Computed values

According to HISS, a BiCuBa(11-20) slab (#187) (6.9 Å slab) has a CBM depth below vacuum of 3.1 eV.

According to HISS, a slab model of the (001) surface of RhAsTe (~12 Å thick, outermost As replaced by Sb) has a CBM depth below vacuum of 4.5 eV.

At the PBEsol level, an In2AgSbTe2(010) slab (#36) (11.8 Å slab) shows a CBM depth below vacuum of 4.1 eV.

At the rVV10 level, a sheet of Hf4ZrSe10 (C2/m) (2 layers) shows a CBM depth below vacuum of 5.1 eV.

At the v2-sregTM level, a nanosheet of Bi2Pb2S5 (#164) (2 monolayers) shows a CBM depth below vacuum of 5.2 eV.

At the r²SCAN+D3(BJ)-ATM level, an Ir2CaO6(10-11) slab (#162) (6.6 Å slab) (remark: doubtful: the cells may be in different spin or electronic states, so their differences needn't come from the stated change) shows a CBM depth below vacuum of 5.3 eV.

According to PBEsol, a substitutional Cl impurity at the F site (site 1 of 3) in a sheet of In3SeF7 (sublattice concentration 1/21) (remark: doubtful) has a CBM depth below vacuum of 4.4 eV.

At the r²SCAN+D3(BJ)-ATM level, a VCsI3(10-10) slab (#194) (20.7 Å slab) (remark: not the ground state) shows a CBM depth below vacuum of 2.2 eV.

At the TASK level, a slab model of the (11-20) surface of RbBS2 (thickness: approx. 8 Å) shows a CBM depth below vacuum of 0.5 eV.

According to HSE06, a ZnCdMgSe3(010) slab (#44) (4.2 Å slab) has a CBM depth below vacuum of 3.3 eV.

At the HSE06 level, a VLaO4(001) slab (#88) (5.9 Å slab) shows a CBM depth below vacuum of 2.8 eV.

According to PBEsol+D3(BJ), a nanosheet of Sn3Ge2S5Se5 (#8) (2 monolayers) (remark: doubtful) has a CBM depth below vacuum of 5.3 eV.